Formula & Symmetry & Theory & Result \\
\hline
Sn2Au6Sb & C2/m & DFT (r2SCAN) & mean Bader basin volume (Au) 21.3 Å³; mean Bader basin volume (Sn) 18.8 Å³; mean Bader basin volume (Sb) 19.8 Å³ \\
NbNi2Rh6 & C2/m & DFT (r2SCAN) & mean Bader basin volume (Nb) 11.8 Å³; mean Bader basin volume (Ni) 11.0 Å³; mean Bader basin volume (Rh) 14.6 Å³ \\
RhCa2 & Fm-3m & DFT (r2SCAN) & mean Bader basin volume (Ca) 16.8 Å³; mean Bader basin volume (Rh) 47.9 Å³ \\
PtRhCa2P2 & Pmc21 & DFT (r2SCAN) & mean Bader basin volume (Ca) 13.2 Å³; mean Bader basin volume (Rh) 22.5 Å³; mean Bader basin volume (Pt) 25.4 Å³; mean Bader basin volume (P) 21.3 Å³ \\
HgAc2O2 & I4/mmm & r2SCAN+rVV10 & mean Bader basin volume (Hg) 42.2 Å³; mean Bader basin volume (Ac) 24.9 Å³; mean Bader basin volume (O) 15.1 Å³ \\
Pb2SnGeS5 & Cmc21 & r2SCAN+rVV10 & mean Bader basin volume (Pb) 23.5 Å³; mean Bader basin volume (Sn) 23.5 Å³; mean Bader basin volume (Ge) 13.4 Å³; mean Bader basin volume (S) 27.1 Å³ \\
HfTlRbSe3 & P21/m & r2SCAN+rVV10 & mean Bader basin volume (Rb) 27.8 Å³; mean Bader basin volume (Tl) 32.1 Å³; mean Bader basin volume (Hf) 13.7 Å³; mean Bader basin volume (Se) 33.7 Å³ \\
Cs2LiYbAt6 & Fm-3m & r2SCAN+rVV10 & mean Bader basin volume (Cs) 43.4 Å³; mean Bader basin volume (Li) 4.1 Å³; mean Bader basin volume (Yb) 16.8 Å³; mean Bader basin volume (At) 56.8 Å³ \\
WNi4Ru & F-43m & DFT (r2SCAN) & mean Bader basin volume (W) 14.1 Å³; mean Bader basin volume (Ni) 10.2 Å³; mean Bader basin volume (Ru) 15.0 Å³ \\
Pt9Sc2Sr & R-3m & DFT (r2SCAN) & mean Bader basin volume (Sr) 16.5 Å³; mean Bader basin volume (Sc) 11.3 Å³; mean Bader basin volume (Pt) 19.6 Å³ \\
In2ScTlCl6 & R-3 & r2SCAN+rVV10 & mean Bader basin volume (Tl) 31.8 Å³; mean Bader basin volume (Sc) 9.5 Å³; mean Bader basin volume (In) 33.1 Å³; mean Bader basin volume (Cl) 30.6 Å³ \\
VCeRbO5 & C2/c & DFT (r2SCAN) & mean Bader basin volume (Rb) 25.4 Å³; mean Bader basin volume (Ce) 16.4 Å³; mean Bader basin volume (V) 7.8 Å³; mean Bader basin volume (O) 17.8 Å³ \\
AlCuMg & Imma & DFT (r2SCAN) & mean Bader basin volume (Mg) 6.2 Å³; mean Bader basin volume (Cu) 23.1 Å³; mean Bader basin volume (Al) 17.4 Å³ \\
YCmO4 & R-3m & DFT (r2SCAN) & mean Bader basin volume (Y) 12.1 Å³; mean Bader basin volume (Cm) 14.1 Å³; mean Bader basin volume (O) 12.8 Å³ \\
C20H20AsF6O4S12 & P-1 & r2SCAN+rVV10 & mean Bader basin volume (C) 8.7 Å³; mean Bader basin volume (H) 5.9 Å³; mean Bader basin volume (As) 5.0 Å³; mean Bader basin volume (O) 12.8 Å³; mean Bader basin volume (S) 23.3 Å³; mean Bader basin volume (F) 16.0 Å³ \\
Pu3RbI8 & R-3m & r2SCAN+rVV10 & mean Bader basin volume (Rb) 27.5 Å³; mean Bader basin volume (Pu) 25.4 Å³; mean Bader basin volume (I) 53.2 Å³ \\